First-principles data

With SevenNet-l3i5 (machine-learned potential), we obtain for GaB2P2Sb [P3m1] a volume per atom of 16 Å³/atom. With PET-OMAD-S (machine-learned potential), we obtain for AlBNAs [R3m] (-2% biaxial strain in the (11-20) plane) a volume per atom of 12 Å³/atom.